DFT results

Formula; Space group; System; Method; Remark; Result
(100) ScAlO3 perovskite surface; -; slab thickness = 5.2 Å; DFT-PBEsol; -; surface energy 1.69 J/m2
Fe3Co5Pd2; P3m1, trigonal; copper-on-iron substitution (site 2 of 3), 16.7% Cu-doped; rev-vdW-DF2; -; "mean density of states in a window of roughly ±0.4 eV centred on EF 1.265 states/eV per atom; spin polarization P close to the Fermi level -42.36 %; total spin magnetic moment of the cell 30 μB; largest on-site spin moment 2.597 μB"
(100) TiNi8 surface; I4/mmm, tetragonal; slab thickness = 14.9 Å; DFT (r2SCAN); -; E_vac − EF 4.56 eV
Y3PtGa3; P-1, triclinic; neutral platinum-on-gallium antisite defect (next to 1 Ga and 3 Pt), 28 atoms per supercell; DFT (r2SCAN); -; "average displacement of first-nearest-neighbor atoms away from the defect site 0.080 Å; maximum host-atom displacement Δr_max 0.126 Å"
ScInN2; C2/c, monoclinic; neutral scandium-on-indium antisite defect, 32 atoms per supercell; DFT (r2SCAN); -; "average displacement of first-nearest-neighbor atoms away from the defect site -0.043 Å; maximum host-atom displacement Δr_max 0.063 Å"
MgMn2P2O8F2; P1; neutral P vacancy (site 2 of 2), 30-atom cell; DFT (r2SCAN); doubtful: the cell isn't fully relaxed; "total spin magnetic moment of the cell 13 μB; largest on-site spin moment 3.457 μB"
Cu4TeSe5; Pmmn, orthorhombic; antimony-on-selenium substitution (next to 4 Cu), 1 of 20 replaced; DFT-PBEsol; -; mean density of states in a window of roughly ±0.4 eV centred on EF 0.538 states/eV per atom
HgPb2Br4; C2/m, monoclinic; -; DFT (LDA); doubtful: it includes the strain energy of another functional's geometry; enthalpy of formation -0.88 eV/atom